Q: What does r²SCAN ΔSCF on r²SCAN+rVV10 geometries give for a surface Hf atom (bonded to 6 O and H; 1.6 Å below the adsorbate-free surface's top heavy atom) beside reacted SiH3Cl (split into SiH3 (on Hf and O) and Cl (on Hf)) on hydroxyl-covered monoclinic HfO2(-111) with OH densities of 2.3 nm⁻² (terminal) and 2.3 nm⁻² (bridging) (adsorbed at an areal density of 0.76/nm²) (remark: its lab check passed, but had no case like this; other products may be lower; less sure for a transition metal in a compound)?
A: The EB(Hf 4f7/2) − EB(substrate Hf 4f7/2) is 0.18 eV, the Hf 4f7/2 CLS in the initial-state approximation, relative to the substrate peak is 0.10 eV and the Hf 4f7/2 XPS shift due to final-state effects, measured from the substrate's own peak is 0.08 eV.

Q: What does HSE06 ΔSCF on r²SCAN+rVV10 geometries give for a Hf atom (in C6H20HfN3O3Sn; bonded to 2 O and 3 N) of the adsorbed product of the step Sn-O-H* + Hf(NMe2)4 → Sn-O-Hf(NMe2)3* + HNMe2 (earlier: SnCl4 binds at O-H and loses Cl as HCl, then H2O replaces the grafted group's Cl with OH, releasing HCl (three times)) on α-cristobalite SiO2(101) with 4.9 single silanols per nm² (coverage 0.61 per nm²) (remark: not checked against measurements; the product may have lower forms; less sure for a transition metal in a compound)?
A: The XPS chemical shift of Hf 4f7/2 with respect to Hf bonded to 4 N in TDMAHf vapor is 1.40 eV.